At the LDA level, the (010) surface of Cr4N (Fdd2) (4.6 Å film) (remark: doubtful: it includes the strain energy of another functional's geometry) shows an E$_{surf}$ of 2.98 J m⁻².
At the HSE06 level, CaLa$_2$Zn (Immm, #71) shows a N(E) within ~0.2 eV of E$_F$ of 0.701 states/eV per atom and an average band velocity magnitude at E$_F$ of 4.185 10⁵ m/s.
According to rVV10, InSb3S2Te4 (P1) has a unit cell dimension a of 4.303 Å, a cell parameter along the b axis of 7.371 Å, a c-axis lattice parameter of 10.23 Å, a volumetric mass density of 5.566 g/cm³, an avg. NN distance r$_{NN}$ of 2.759 Å and an average spacing between neighboring layers of 9.920 Å.
According to r²SCAN, Ru11Rh3 (P3m1) has a unit cell dimension a of 2.704 Å and a c-axis lattice parameter of 29.95 Å.
At the r2SCAN+D3(BJ)-ATM level, MgBiO3 (R-3) shows a calculated lowest direct bandgap of 1.516 eV.
According to v2-sregTM, MgRhSi2 (Cmcm) has a N(E) within ~0.2 eV of E$_F$ of 0.289 states/eV per atom.
According to r²SCAN, the neutral point defect $\mathrm{V_{N}}$ (site 2 of 4) in InAlN$_2$ (Pmn2$_1$, #31) (vs. pure elements, 32 atoms/cell) has an E$_f$ of 2.45 eV.
At the PBEsol level, InGa$_2$N$_2$As (P3m1, #156) shows an elastic constant C$_{33}$ of 215.0 GPa, an elastic constant C$_{44}$ of 34.95 GPa, a polycrystalline Poisson's ratio ν (Hill average) of 0.338, a Vickers hardness (empirical model) of 5.986 GPa, a polycrystalline longitudinal elastic wave velocity v$_l$ of 5.142 km s⁻¹ and a transverse acoustic velocity v$_T$ in polycrystalline form of 2.545 km s⁻¹.
At the LAK level, Ir substituting for Si (site 1 of 2) in SiO2 (Ibam) (1 in 12) shows a total magnetization of the cell of 1 μ_B and a maximum spin magnetic moment on a single atom of 0.659 μ_B.
At the MACE-MPA-0 (machine-learned potential) level, Sr$_2$UCuAgS$_5$ (Cm, #8) shows a transverse acoustic velocity v$_T$ in polycrystalline form of 2.036 km s⁻¹ and a Debye characteristic temperature from elastic data of 237.0 K.
At the PBEsol level, Pt$_3$Ag$_7$ (Pmm2, #25) shows a cell volume per atom of 16.0 Å³ per atom.
According to HSE06, MgIn$_2$ZnSn$_2$ (Ibam, #72) has a N(E) within ~0.4 eV of E$_F$ of 0.323 states/eV per atom.
According to sX-LDA, the (100) surface of Sr3AsBi (Pmmn) (7.2 Å film) has an electron affinity of 3.84 eV.
According to rev-vdW-DF2, a (100) thin film of Y$_4$ScSb$_5$ (film thickness ~14 Å, {310}-oriented with respect to the parent cubic axes, Lu in place of the outermost Y) has a N(E) within ~0.2 eV of E$_F$ of 0.179 states/eV per atom.
According to rVV10, In$_2$Ga$_4$Te$_3$S$_3$ (Cm, #8) has a lowest optical-branch frequency at the BZ center (negative for an imaginary mode) of 39.82 cm-1.
According to vdW-DF3-opt2, YSc$_2$Rh$_3$ (P4/mmm, #123) has a N(E) within ~0.4 eV of E$_F$ of 0.469 states/eV per atom.